| Crystal | System | Theory | Remark | Result |
|---|---|---|---|---|
| gaseous Nb(OEt) | name: ethoxoniobium | PBE0-D3(BJ)//ωB97X-D3(BJ) | not checked against measurements | vertical IP 6.54 eV; adiabatic ionization energy (AIE) 6.06 eV; vertical EA 0.46 eV; adiabatic electron affinity (EA_a) 0.50 eV; anion VDE 0.53 eV |
| gaseous MoOCl(OiPr) | name: chloro(isopropoxo)oxomolybdenum | B2GP-PLYP-D3(BJ)//ωB97X-D3(BJ) | not checked against measurements | vertical IP 8.13 eV; adiabatic ionization energy (AIE) 7.72 eV; vertical EA 1.28 eV; adiabatic electron affinity (EA_a) 1.46 eV; anion VDE 1.58 eV |
| gaseous InH2(SiMe3) | name: dihydrido(trimethylsilyl)indium | CCSD(T)//ωB97X-D3(BJ) | not checked against measurements | vertical IP 8.65 eV; adiabatic IE to a weakly bound cationic complex of fragments 6.59 eV; vertical EA 0.52 eV; adiabatic electron affinity (EA_a) 0.76 eV; anion VDE 1.27 eV |
| gaseous TaHF3 | name: trifluorohydridotantalum | PBE0-D3(BJ)//ωB97X-D3(BJ) | not checked against measurements | vertical IP 8.55 eV; adiabatic ionization energy (AIE) 7.65 eV; vertical EA 0.46 eV; adiabatic electron affinity (EA_a) 1.06 eV; anion VDE 1.92 eV |
| gaseous IrOF2 | name: difluorooxoiridium | CCSD(T)//ωB97X-D3(BJ) | not checked against measurements | vertical IP 10.48 eV; adiabatic ionization energy (AIE) 10.38 eV; vertical EA 2.12 eV; adiabatic electron affinity (EA_a) 2.94 eV |
| gaseous Ru(CO)2(PMe3) | name: dicarbonyl(trimethylphosphine)ruthenium | ωB97M-V//ωB97X-D3(BJ) | not checked against measurements | vertical IP 6.33 eV; adiabatic ionization energy (AIE) 6.08 eV; vertical EA 0.61 eV; adiabatic electron affinity (EA_a) 0.89 eV; anion VDE 1.22 eV |
| gaseous AlCp | name: (cyclopentadienyl)aluminium | CCSD(T)//ωB97X-D3(BJ) | not checked against measurements | vertical IP 8.01 eV; adiabatic ionization energy (AIE) 7.64 eV |
| gaseous F2 | name: fluorine | PBE0-D3(BJ)//ωB97X-D3(BJ) | - | vertical IP 15.68 eV; adiabatic ionization energy (AIE) 15.43 eV |
| gaseous Mg(thd)2 | name: bis(2,2,6,6-tetramethyl-3,5-heptanedionato)magnesium | ωB97M-V//ωB97X-D3(BJ) | not checked against measurements | vertical IP 8.20 eV; adiabatic ionization energy (AIE) 7.69 eV; adiabatic electron affinity (EA_a) 0.16 eV; anion VDE 0.44 eV |
| gaseous Ir(CO)(NO) | name: carbonyl(nitrosyl)iridium | PBE0-D3(BJ)//ωB97X-D3(BJ) | not checked against measurements; the double hybrid and the other functionals disagree | vertical IP 8.91 eV; adiabatic ionization energy (AIE) 8.65 eV; adiabatic electron affinity (EA_a) 1.58 eV |
| gaseous MgCl(OH) | name: chloro(hydroxo)magnesium | r2SCAN-D4//ωB97X-D3(BJ) | not checked against measurements | vertical IP 10.36 eV; adiabatic ionization energy (AIE) 10.33 eV; vertical EA 0.28 eV; adiabatic electron affinity (EA_a) 0.79 eV; anion VDE 1.42 eV |
| gaseous MoF5(NH2) | name: amidopentafluoromolybdenum | ωB97M-V//ωB97X-D3(BJ) | not checked against measurements | vertical IP 11.68 eV; adiabatic ionization energy (AIE) 10.31 eV; vertical EA 2.95 eV; adiabatic electron affinity (EA_a) 3.73 eV; anion VDE 4.18 eV |
| gaseous Hf(NEtMe) | name: (ethylmethylamido)hafnium | CCSD(T)//ωB97X-D3(BJ) | not checked against measurements; spin-contaminated | vertical IP 5.96 eV; adiabatic ionization energy (AIE) 5.89 eV |
| gaseous Cu(OAc) | name: (acetato)copper | ωB97M-V//ωB97X-D3(BJ) | not checked against measurements; the double hybrid and the other functionals disagree | vertical IP 8.93 eV; adiabatic ionization energy (AIE) 8.51 eV |
| gaseous LaHEt2 | name: diethylhydridolanthanum | CCSD(T)//ωB97X-D3(BJ) | not checked against measurements | vertical IP 7.85 eV; adiabatic ionization energy (AIE) including structural rearrangement of the cation 6.91 eV; vertical EA 0.18 eV; adiabatic electron affinity (EA_a) 0.49 eV; anion VDE 0.65 eV |
| gaseous ZnEt(OEt) | name: ethoxo(ethyl)zinc | CCSD(T)//ωB97X-D3(BJ) | not checked against measurements | vertical IP 9.37 eV; adiabatic ionization energy (AIE) 8.99 eV |